Calculated properties

Calculations on tetragonal MgAl2 (space group I4/mmm) (P = 4 GPa) with r²SCAN yield an average volume per atom of 17 Å3/atom.